First-principles data

Task: estimate the r2SCAN result for a (11-20) slab of Ag2CuAl2 (R3m) (film 7.1 angstroms in thickness).
Answer: electron work function 4.28 eV

Q: What does PBEsol give for a film with its surfaces parallel to the (010) planes of Pd5Ag (about 12 Å thick, with nickel in place of the outermost palladium)?
A: The electron work function is 4.83 eV.

Q: What does PBEsol give for a (11-20) slab of TiNb2N3 (P-6m2) (film 8.7 angstroms in thickness)?
A: The electron work function is 4.02 eV.

Q: What does r2SCAN give for CaPdF5 (C2/c) (remark: doubtful: a missing or small moment may come from starting with too little spin, or none)?
A: The computed largest energy gap near the Fermi level is 3.444 eV and the computed energy gap between occupied and unoccupied states is 0.000 eV.

Q: What does PET-OMat-S (machine-learned potential) give for a neutral La vacancy in LaNiSiN (P4/nmm) (32-atom cell, from the pure elements)?
A: The ΔEf is 4.34 eV.

Task: estimate the HSE06 result for Ti substituting for V in MgVO2 (I41/amd) (1 in 8).
Answer: computed largest energy gap near the Fermi level 2.312 eV, computed energy gap between occupied and unoccupied states 2.312 eV, net spin magnetisation per cell 1 μ_B and largest atomic spin magnetic moment 2.364 μ_B

Task: estimate the HSE06 result for a neutral Br-on-Cl antisite defect (BrCl) in Rb2HfClBr5 (I4mm) (36-atom supercell, referenced to the pure elements) (remark: doubtful: it includes the strain energy of another functional's geometry).
Answer: ΔEf 0.45 eV

Task: estimate the r2SCAN result for the neutral C vacancy (Vac_C) (next to 3 Nb and 3 V) in Nb3V2C2N3 (P3m1) (supercell of 40 atoms).
Answer: average outward breathing displacement of the defect's nearest neighbours 0.059 Å and maximum host-atom displacement 0.120 Å